tetragonal Sn3CoNi12 intermetallic (P4/mmm, No. 123) was studied in r²SCAN, where its formation energy equals -0.09 eV/atom.